DFT results

Crystal; Space group; System; Functional; Remark; Result
Ti2N2S; Cmc21, No. 36; +1% axial strain in the [001] direction; r2SCAN; -; "minimum optical phonon frequency ω_min at the Γ point (imaginary modes negative) 76.92 cm⁻¹; direction-averaged optical dielectric constant 7.159; polarization-averaged long-wavelength refractive index 2.676"
Lu4Sn3PbO14; R-3m, No. 166; -; MACE-MPA-0 (machine-learned potential); -; minimum optical phonon frequency ω_min at the Γ point (imaginary modes negative) 38.99 cm⁻¹
CuFeNi4; Pmmm, No. 47; -; MACE-MPA-0 (machine-learned potential); -; minimum optical phonon frequency ω_min at the Γ point (imaginary modes negative) 88.81 cm⁻¹
HfTiN2O; I4mm; -; PBEsol; -; minimum optical phonon frequency ω_min at the Γ point (imaginary modes negative) 174.2 cm⁻¹
TiCr2B4; Immm, No. 71; -; MACE-MPA-0 (machine-learned potential); -; minimum optical phonon frequency ω_min at the Γ point (imaginary modes negative) 205.7 cm⁻¹
Ir3Fe3Cu2; Cmmm, No. 65; -; PET-OMat-S (machine-learned potential); -; minimum optical phonon frequency ω_min at the Γ point (imaginary modes negative) 91.56 cm⁻¹
COSe; R3m, No. 160; -; HSE06+D3; -; minimum optical phonon frequency ω_min at the Γ point (imaginary modes negative) 76.73 cm⁻¹
TiPdHg2; P4/mmm, No. 123; -; PET-OMat-S (machine-learned potential); not the ground state; minimum optical phonon frequency ω_min at the Γ point (imaginary modes negative) 20.00 cm⁻¹
SnTeSe4; C2/m, No. 12; -; PET-MAD-S 1.6+D3(BJ) (machine-learned potential); -; minimum optical phonon frequency ω_min at the Γ point (imaginary modes negative) 58.25 cm⁻¹
Au4Mn2Li3; C2/m; -; PET-OMat-S (machine-learned potential); -; minimum optical phonon frequency ω_min at the Γ point (imaginary modes negative) 53.90 cm⁻¹
Ti2Co3Ge; P63/mmc, No. 194; -; SevenNet-0 (machine-learned potential); -; minimum optical phonon frequency ω_min at the Γ point (imaginary modes negative) 80.76 cm⁻¹
Zr2CoAs2; P63/mmc, No. 194; -; PBEsol; -; minimum optical phonon frequency ω_min at the Γ point (imaginary modes negative) -143.4 cm⁻¹
K2PdCu2Cl8; C2/m, No. 12; -; PBEsol; -; minimum optical phonon frequency ω_min at the Γ point (imaginary modes negative) -84.60 cm⁻¹
Cu2In3Sn; Cmmm; -; PBEsol; -; minimum optical phonon frequency ω_min at the Γ point (imaginary modes negative) -40.51 cm⁻¹
AlSe (aluminum monoselenide); -; nanosheet; MACE-MPA-0 (machine-learned potential); -; minimum optical phonon frequency ω_min at the Γ point (imaginary modes negative) 60.77 cm⁻¹
IrIn2BiO8; Cmmm, No. 65; -; SevenNet-l3i5 (machine-learned potential); -; minimum optical phonon frequency ω_min at the Γ point (imaginary modes negative) 85.13 cm⁻¹
CsLiZnTe2; I-4m2, No. 119; -; WC; -; minimum optical phonon frequency ω_min at the Γ point (imaginary modes negative) 55.24 cm⁻¹
NiSi2 (nickel disilicide); Fm-3m, No. 225; +1.5% (001) biaxial strain, out-of-plane dimension fixed; PBEsol; -; minimum optical phonon frequency ω_min at the Γ point (imaginary modes negative) 290.8 cm⁻¹
Cu3Mo13; Amm2, No. 38; -; MACE-MPA-0 (machine-learned potential); -; minimum optical phonon frequency ω_min at the Γ point (imaginary modes negative) 79.28 cm⁻¹
Ca2Ni6GaC; R-3m, No. 166; -; MACE-MPA-0 (machine-learned potential); -; minimum optical phonon frequency ω_min at the Γ point (imaginary modes negative) 81.54 cm⁻¹
trigonal Se; P3121; +3% uniaxial strain along [11-20]; rev-vdW-DF2; -; minimum optical phonon frequency ω_min at the Γ point (imaginary modes negative) 119.5 cm⁻¹
IrNi; I41/amd, No. 141; -; HSE06; -; minimum optical phonon frequency ω_min at the Γ point (imaginary modes negative) 141.2 cm⁻¹
TaNb2VN4; Pmm2, No. 25; 9 GPa; PBEsol; -; minimum optical phonon frequency ω_min at the Γ point (imaginary modes negative) 191.0 cm⁻¹
BiMn2F9; P-3m1, No. 164; -; PET-OMat-S (machine-learned potential); -; minimum optical phonon frequency ω_min at the Γ point (imaginary modes negative) -526.5 cm⁻¹
Ta2VPd9; P4/mmm, No. 123; -; SevenNet-l3i5 (machine-learned potential); -; minimum optical phonon frequency ω_min at the Γ point (imaginary modes negative) 42.65 cm⁻¹
C4H10N2O4; P212121, No. 19; -; rVV10; -; minimum optical phonon frequency ω_min at the Γ point (imaginary modes negative) 54.21 cm⁻¹
MgZrCu; P4/nmm, No. 129; -; PBEsol; -; minimum optical phonon frequency ω_min at the Γ point (imaginary modes negative) 94.73 cm⁻¹
Ba5Bi2OTe; P4/mmm; -; MACE-MPA-0 (machine-learned potential); -; minimum optical phonon frequency ω_min at the Γ point (imaginary modes negative) 29.36 cm⁻¹
In2Ti2O7; C2/m, No. 12; -; PBEsol; -; "minimum optical phonon frequency ω_min at the Γ point (imaginary modes negative) 100.8 cm⁻¹; direction-averaged optical dielectric constant 4.551; polarization-averaged long-wavelength refractive index 2.133"
MnPtGe; P63/mmc; -; LDA; -; minimum optical phonon frequency ω_min at the Γ point (imaginary modes negative) 70.69 cm⁻¹
Au4Ga3Pb3; P3m1, No. 156; -; PBEsol; -; minimum optical phonon frequency ω_min at the Γ point (imaginary modes negative) 20.56 cm⁻¹
Hg2Zn5S4Se3; R3m, No. 160; -; Stillinger-Weber (force field); -; minimum optical phonon frequency ω_min at the Γ point (imaginary modes negative) 28.69 cm⁻¹